Simulation summary

Formula & Space group & System & Theory & Remark & Result \\
\hline
corundum-type vanadium sesquioxide & No. 167 & substitutional antimony impurity at the vanadium site (Sb_V), 1 in every 16 substituted & r2SCAN meta-GGA & doubtful & substitutional energy 5.01 eV \\
Ag₃CuAl₃ & No. 107 & - & HISS & - & electronic DOS in a window of about ±0.2 eV centered on the Fermi energy 0.208 states/eV per atom \\
CrRuIrGa(110) surface & No. 216 & 6.3 Å slab & DFT (PBEsol) & not the ground state & electronic DOS in a window of about ±0.2 eV centered on the Fermi energy 1.202 states/eV per atom; spin polarisation in the vicinity of the Fermi level 36.19 %; largest local spin magnetic moment μ_spin 2.237 μ_B \\
YCu₇O₁₂ & No. 204 & neutral oxygen interstitial (Oᵢ), 40-atom supercell, elemental reference states & MACE-MPA-0 (machine-learned potential) & - & E_f 1.92 eV \\
MgZrAg & No. 129 & - & EAM (force field) & doubtful: it relaxed to a cell whose proportions differ from the given one's by over 8% & single-crystal elastic constant C44 49.87 GPa; Poisson's ratio (Voigt–Reuss–Hill average) 0.376; polycrystalline longitudinal elastic wave velocity v_l 3.980 km s⁻¹; v_t (polycrystal) 1.773 km s⁻¹; Debye temperature Θ_D from the average sound velocity 215.8 K \\
Ta₈Al & No. 12 & - & DFT (PBEsol) & - & unit-cell parameter c 3.358 Å; crystallographic density D_x 15.54 g/cm³; mean nearest-neighbour (NN) spacing 2.821 Å; average nearest-neighbor distance around Al (CN = 8) 2.829 Å \\
Mo2S3Te & Pmc21 & neutral S vacancy (site 3 of 3), 24-atom cell, from the pure elements & TM & doubtful: it includes the strain energy of another functional's geometry & E_f 3.37 eV \\
HgGaTeI & P3m1 & - & HSE06+D3(BJ) & - & isotropic shear modulus μ (Hill approximation) 15.64 GPa; E_Hill 39.35 GPa; single-crystal elastic constant C11 61.57 GPa; single-crystal elastic constant C12 15.89 GPa; single-crystal elastic constant C13 14.34 GPa; single-crystal elastic constant C33 38.35 GPa \\
Nb₄AlC₂As(112̄0) surface & No. 187 & 8.0 Å slab & r²SCAN+D3(BJ) & - & surface energy γ 2.85 J m⁻² \\
NiCo2Ge2 & Pmma & As substituting for Ge (9-fold site), 1 in 12 & SCAN+rVV10 & doubtful: it includes the strain energy of another functional's geometry & substitutional energy 0.22 eV \\
YMn₂Pd₉ & No. 123 & substitutional lithium impurity at the palladium site (Li_Pd) (site 2 of 4), 1 in every 18 substituted & DFT (PBEsol) & not the ground state & lattice constant a 3.922 Å; unit-cell parameter c 11.73 Å; average distance from the dopant site to its 12 nearest neighbors 2.735 Å; change in average atomic volume -0.413 % \\
La₂Ni & No. 12 & - & DFT (PBEsol) & - & electronic DOS in a window of about ±0.4 eV centered on the Fermi energy 1.185 states/eV per atom \\
Au12AgZn3 & P4/mmm & neutral Au vacancy (site 3 of 5), 32-atom cell, from the pure elements & MACE-MPA-0 (machine-learned potential) & - & E_f 0.42 eV \\
Ga2S2Se & I41md & - & GW (G₀W₀@r²SCAN) & - & computed largest eigenvalue gap in the neighborhood of the Fermi level 3.914 eV; computed E_LUMO − E_HOMO 3.914 eV \\
CaF2 & Fm-3m & Nb substituting for Ca, 12.5% Nb & r2SCAN meta-GGA & doubtful: a missing or small moment may come from starting with too little spin, or none & total spin magnetic moment of the cell 1 μ_B; largest local spin magnetic moment μ_spin 0.694 μ_B \\
La₈Sn₅Te & No. 82 & neutral tin antisite on the lanthanum site (Sn_La) (site 1 of 2), 28-atom simulation cell & DFT (PBEsol) & - & electronic DOS in a window of about ±0.4 eV centered on the Fermi energy 0.749 states/eV per atom \\